Computed values

compound, space group, theory, reflectance at a wavelength of 450 nm [%], reflectance at a wavelength of 550 nm [%], reflectance at a wavelength of 633 nm [%], reflectance at a wavelength of 650 nm [%]
InPtTe, Pca21, r²SCAN, 49, 50, 44, 44
GeTeZr, P4/nmm, r²SCAN, 43, 40, 37, 36
AgGa6Zn8, R-3, r²SCAN, 85, 84, 84, 84
AuBaCaSi3, Fmmm, r²SCAN, 43, 44, 41, 40
AgAlCu2Sc4, R-3m, r²SCAN, 44, 43, 47, 47
Au2Mg3, I4/mmm, r²SCAN, 83, 80, 80, 80
Cu2PdPtSc4, R-3m, r²SCAN, 23, 37, 53, 56
Ag3Sn, Fm-3m, r²SCAN, 65, 65, 63, 63